First-principles data

## wurtzite ZnO (space group P63mc), F on O's site next to N on O's site, charge 0, Cs symmetry, local vibrational mode: the 2nd highest of 4
RPBE at r²SCAN's lattice results
remark: its lab check passed, but had no case like this
vibrational wavenumber in the harmonic approximation using a cell with 72 sites and a single k point: 652 cm^-1

## Ru on W's site in amorphous W39Si23N38, mean over sites
RPBE on r²SCAN geometries results
remark: not checked against measurements; a learned potential made the glass; sites were chosen for an easy hop of the host's atom
activation barrier for a jump into an adjacent vacant W site: 1.09 eV

## monoclinic Ga2O3, Ga-site Au (Au_Ga), Ga_oct site, charge state +2, n_def = 1 × 10²⁰ cm⁻³, scattering by free carriers not included
HSE06 (partly with r²SCAN force constants) + T-matrix and Boltzmann transport results
remark: the same calculation in r2SCAN missed its lab check on dopants that give free carriers
mean phonon-defect scattering rate at 1.5 THz (mass perturbation only): 2.3 ns⁻¹
mean phonon-defect scattering rate at 2 THz (mass perturbation only): 14 ns⁻¹
mean phonon-defect scattering rate at 3 THz (mass perturbation only): 100 ns⁻¹
mean phonon-defect scattering rate at 4 THz (mass perturbation only): 55 ns⁻¹
mean phonon-defect scattering rate at 6 THz (mass perturbation only): 28 ns⁻¹

## scandium silicide (ScSi) (space group #63), Sc-rich by 0.2 at.%
PBEsol + transition-state theory with r²SCAN vibrations results
remark: the same calculation in r2SCAN missed its lab check on diffusion in compounds; a lower path may exist
E_a(Sc, ∥ c, 300 °C) for net transport, non-tracer: 1.88 eV
log10 of the mass-transport (non-tracer) diffusion coefficient of Sc along the c axis in cm²/s at 100 °C: -29.0
log10 of the mass-transport (non-tracer) diffusion coefficient of Sc along the c axis in cm²/s at 300 °C: -20.2
log10 of the mass-transport (non-tracer) diffusion coefficient of Sc along the c axis in cm²/s at 400 °C: -17.7

## an isolated pair of neutral Mn and Sr atoms, lowest electronic state found
scalar-relativistic r²SCAN results
highest occupied one-electron energy level at an internuclear separation of 0.6 Å: -2.69 eV
highest occupied one-electron energy level at an internuclear separation of 0.7 Å: -2.48 eV
highest occupied one-electron energy level at an internuclear separation of 0.8 Å: -3.01 eV
highest occupied one-electron energy level at an internuclear separation of 0.9 Å: -4.75 eV
highest occupied one-electron energy level at an internuclear separation of 1 Å: -4.90 eV
highest occupied one-electron energy level at an internuclear separation of 1.1 Å: -4.60 eV

## C (space group Fd-3m), O on C's site next to a vacancy of C, charge +2, atom: C with 3 C at 1.52 to 1.53 Å and 1 O at 1.56 Å, 1.6 Å from the defect
r²SCAN ΔSCF results
remark: such values missed their lab check
C 1s BE shift vs. pristine crystal: 3.25 eV
C 1s initial-state CLS vs. defect-free bulk: 3.30 eV
final-state term of the C 1s CLS (referenced to the defect-free bulk): -0.05 eV

## cubic SrTiO3 (space group #221), Sr-site Ga (Ga_Sr), Δμ_i = 0 for all elements, relative to the elemental phases
r²SCAN with HSE06 band edges results
remark: not checked against measurements
formation energy ΔE_f with the Fermi level at the center of the bandgap: 4.27 eV
thermodynamically stable charge state at E_F = E_VBM + E_g/2: 1 e

## hydroxylated anatase TiO2(001) (4.7 terminal OH nm⁻²), reaction OH* + EtSH → SEt* + H2O (surface group's replacement), surface supercell of 1.28 nm²
ωB97M-V//r²SCAN+rVV10 results
remark: not checked against measurements; the barrier may be largely the molecule's release from another site
activation barrier from the adsorbed state: 0.94 eV
relative energy of the transition state (zero = separated reactants): 0.29 eV
reverse reaction barrier relative to the adsorbed product state: 0.31 eV
overall energy barrier including desorption (largest rise from any state to a later one): 1.05 eV